Simulation summary

formula & space group & case & theory & remark & result \\
\hline
amorphous HfO$_{2}$ with 6.7 OH/nm² & - & reaction Ru(tmm)(CO)3 → Ru(tmm)(CO)2* + CO (Ru(tmm)(CO)3 = tricarbonyl(trimethylenemethane)ruthenium), supercell area of 1.19 nm² & r2SCAN+rVV10 & one patch of a glass that a learned potential made & transition-state Bader charge of the reacting O atom -1.25 e; transition-state Bader charge of the reacting Ru atom 0.88 e; transition-state Bader charge of the reacting C atom 1.02 e \\
the sixth intermediate in the aqueous cleavage of the Si-N bond of Si(NHSiH3)2F-NHSiH3 (a cluster model of silicon nitride) by HF with H3O⁺ & - & 3 further explicit waters, etchant at 1 mol/L, its parts already together, associative path; at this point: adduct & ωB97M-V/SMD//B3LYP-D4 & - & Wiberg bond order between the central Si and the leaving N 0.48; IAO atomic charge at the Si centre 1.83 e; IAO partial charge of the leaving nitrogen atom -0.94 e; new-bond Si–O Wiberg index 0.61 \\
4H-SiC & - & H–O defect pair ($\mathrm{H_{i}}$–$\mathrm{O_{i}}$), 4H host, defect with charge -1 and Cs point-group symmetry & RPBE at r2SCAN's lattice & the structure may be metastable in r2SCAN & length of the shortest H–Si bond at the defect center 1.520 Å; O-C bond distance at the defect site 1.416 Å \\
the aqueous cleavage of the B-O bond of [B(OH)F2-OSiH3]⁻ (a cluster model of borosilicate glass) by water (helped by H3PO4) & - & 3 further explicit waters, etchant at 1 mol/L, dissociative path & LC-ωPBE-D3(BJ)/SMD//B3LYP-D4 & this method missed its lab check; the change with temperature is unreliable & log10 of the per-bond transition state theory rate in s⁻¹ at 80 °C in 1 M etchant -0.2; log10 of the per-bond transition state theory rate in s⁻¹ at 160 °C in 1 M etchant 0.4 \\
InGaZnO$_{4}$ in a low-density amorphous state at 4.75 g/cm³ & - & O atom (bonded to 2 In, 1 Ga and 1 Zn; 2.65 Å from the defect) at an O vacancy holding two H (charge +2; as one H on metal and a hydroxyl; the missing O was bonded to 1 Ga and 2 Zn; nearest metals Ga at 1.8 Å, Zn at 2.5 Å, Zn at 2.8 Å, In at 3.1 Å and Ga at 3.7 Å) & HSE06 on r2SCAN geometries & such values missed their lab check; a learned potential made the glass & oxygen-17 quadrupolar coupling C_Q -2.38 MHz \\
Cu3 cluster adsorbed on the bare TiN(111) surface with Ti termination & - & lowest-energy structure found, unreacted with the surface & RPBE & the same calculation in r2SCAN+rVV10 missed its lab check; the slab's magnetism may be an artefact & energy per atom to break the cluster up completely into isolated adatoms on the surface 0.13 eV; formation energy per atom relative to the bulk metal -0.18 eV; average binding energy per atom of the supported cluster, free-atom reference (positive = bound) 3.22 eV \\
diffusion of the Mo vacancy in bulk tetragonal MoSi2 & - & - & PBEsol & the same calculation in r2SCAN missed its lab check & E$_{mig}$ 5.62 eV \\
amorphous phase of In-Ga-Zn-O with 4:2:3 cation stoichiometry & - & Ga atom (bonded to 4 O at 1.80 to 1.91 Å), non-defective cell, melt-quench realization 6 & HSE06 on r2SCAN geometries & such values missed their lab check; a learned potential made the glass & C_Q(⁷¹Ga) -18.7 MHz \\
AlClI on the Al-terminated (110) surface of Al$_{3}$Ti & - & - & RPBE//rev-vdW-DF2 & the same calculation in rev-vdW-DF2 missed its lab check & E$_{f}$ (vs. Al(s), HCl(g), HI(g), H$_{2}$(g)) -2.87 eV \\
HfO$_{2}$ on SiO$_{2}$/Si(110) & - & O atom (bonded to 2 Si at 1.61 to 1.62 Å with an angle of 138°; 0.4 Å into the amorphous HfO2 from the SiO2/HfO2 interface nearest the channel's lower face) in a stack & HSE06 & one small model of the interface & IAO partial charge on O in the ground state -0.92 e \\
reaction Co(Me-amd)2* → Co(Me-amd)* + Me-amd* on Al/Co-terminated CoAl(110) & - & Me-amd: N,N'-dimethylacetamidinate & rev-vdW-DF2 & this method puts whole depositions too far uphill & reaction energy with each species adsorbed separately -0.09 eV \\
clean Cu(111) & - & bis(ethylcyclopentadienyl)ruthenium adsorbed on a full inhibitor layer of acetic acid (bound by AcOH → C2H3O2* + ½ H2; 6.7 per nm²), surface cell area 1.48 nm², p = 10 Pa & transition-state theory on r2SCAN+rVV10 & not checked against measurements; with estimated vibrations & log10 of the fractional coverage of physisorbed or chemisorbed intact molecules in equilibrium with the gas at 250 °C, not counting reactions -10.2 \\
Be-doped m-Hf$_{0.5}$Zr$_{0.5}$O$_{2}$ (P21/c), 9.38 cat% Be, with 4.69% compensating O vacancies & - & zero external stress, random alloy modelled by one Zr$_{15}$Hf$_{14}$Be$_{3}$O$_{61}$ SQS & r2SCAN+rVV10 & - & mean Be charge state from Bader partitioning, positive for electron loss 1.76 e; mean Hf charge state from Bader partitioning, positive for electron loss 2.71 e; mean Zr charge state from Bader partitioning, positive for electron loss 2.68 e; mean O charge state from Bader partitioning, positive for electron loss -1.37 e \\
iridium thermal ALD on the Ir(111) surface by alternating Ir(acac)(CO)$_{2}$ and O$_{3}$ pulses & - & doses: 10 Pa for 2 s then 100 Pa for 10 s, with 5 s purges, acac: acetylacetonate & a mean-field microkinetic model on rev-vdW-DF2 (worse than guessing on published processes) & this model missed its lab check; the model has no sink for the precursor's carbon, so any that stays limits growth; no sign that the precursor is stable; saturation is unsure, as dense layers rebuild the surface; rests on which adsorbates are assumed to crowd each other; the precursor may go on decomposing, so the real window may end far lower; the film may be impure; near this end, the outcome rests on a by-product's vapour pressure, which is very unsure & maximum ALD window temperature in a 50–400 °C scan 300 °C \\
gas-phase reaction HfEt(NMe2)3 → HfH(NMe2)3 + C2H4 & - & - & transition-state theory on ωB97M(2)//PBE0-D3(BJ) & not checked against measurements & base-10 logarithm of the high-pressure limiting rate constant (in s⁻¹) at 200 °C -4.0; base-10 logarithm of the high-pressure limiting rate constant (in s⁻¹) at 300 °C -1.0; base-10 logarithm of the high-pressure limiting rate constant (in s⁻¹) at 400 °C 1.0 \\
single He atom interacting with a perfect free-standing monolayer of 1H-MoS$_{2}$ & - & - & rev-vdW-DF2 on r2SCAN+rVV10 geometries & r2SCAN+rVV10 missed its lab check on the few such cases measured & adsorption energy E$_{ads}$ in the physisorbed state (negative when bound) -0.016 eV \\
interstitial chlorine just below the platinum (111) surface & - & energetically most favourable site 2.15–4.3 Å into the slab, at 2.1 Cl atoms per square nanometre & RPBE on rescaled rev-vdW-DF2 geometries & the same calculation in rev-vdW-DF2 missed its lab check on pure metals; a host atom moved far off its site & ΔE$_{abs}$ = E(host + Cl) + ½ E(H$_{2}$, gas) − E(host) − E(HCl, gas) 4.42 eV; energy relative to adsorbed Cl 4.47 eV \\
cubic Y$_{2}$O$_{3}$ & Ia$\bar{3}$ & missing Y atom (VY), charge +1, spin 1, on the Y site with 6 O at a mean 2.28 Å, about C1 symmetry, nucleus: O with 3 Y at 2.15 to 2.23 Å, 3.14 Å from the atom with the most spin & r2SCAN on HSE06 geometries & the state is in doubt; the sign means little, as η is near 1 & ¹⁷O quadrupolar coupling constant C$_{Q}$ 1.49 MHz \\
1T-SnS$_{2}$ monolayer, free-standing, with adjacent upper-face and lower-face S vacancies at minimum separation and one Au atom & - & - & r2SCAN+rVV10 & this method missed its lab check & E$_{ads}$ at the most favorable site, referenced to the isolated atom, positive for binding 3.00 eV; penetration transition-state energy vs. free atom -2.12 eV; ΔE at the most stable site vs. bulk Au 0.81 eV; transition-state energy of through-layer migration, bulk gold as reference 1.69 eV; energy of the lowest-energy site referenced to the adatom on the pristine sheet -1.11 eV; transition-state energy of through-layer migration, adatom on the pristine layer as reference -0.23 eV \\
clean Ru(0001) & - & C atom (in C14H17Ru; bonded to 3 C and Ru; C-C 1.44 to 1.50 Å, C-Ru 2.18 Å) of the adsorbed product of the step Ru(EtCp)2 → C14H17Ru* + H* (Ru(EtCp)2 dissociates at a C-H bond of an ethyl's CH3), at a coverage of 0.99/nm² & PBEsol ΔSCF on r2SCAN+rVV10 geometries & its lab check passed, but had no case like this; the product may have lower forms & C 1s binding energy (referenced to the Fermi level, calibrated to one measured line) 285.40 eV \\
wurtzite Al$_{0.67}$Sc$_{0.33}$N alloyed with B at 2.08% of the cation sites & - & zero external stress, random alloy modelled by one Al$_{31}$Sc$_{16}$BN$_{48}$ SQS & HSE06 on r2SCAN+rVV10 geometries & this method missed its lab check & calculated band gap E$_{g}$ (counting any defect levels) 4.10 eV \\
amorphous phase of In-Ga-Zn-O with 3:1:2 cation stoichiometry & - & O atom (bonded to 3 In; 3.33 Å from the defect) at interstitial H (charge +1; as a hydroxyl; nearest metals In at 2.6 Å, In at 2.7 Å, Ga at 2.9 Å, In at 3.0 Å and Ga at 3.1 Å) & LAK on r2SCAN geometries & such values missed their lab check; a learned potential made the glass & oxygen-17 quadrupolar coupling C_Q 5.70 MHz \\
gaseous GaCl(NEtMe) & - & name: chloro(ethylmethylamido)gallium & B2GP-PLYP-D3(BJ)//ωB97X-D3(BJ) & not checked against measurements; the ion is at best metastable & adiabatic ionisation potential (AIP) 6.91 eV \\
the Σ13 (431)[-111] symmetric tilt grain boundary in CsCl-type RuAl & - & - & r2SCAN + Landauer transport & this method missed its lab check on pure metals' clean boundaries & RA_↑ 2.33 fΩ m²; spin-down resistance-area product 2.63 fΩ m² \\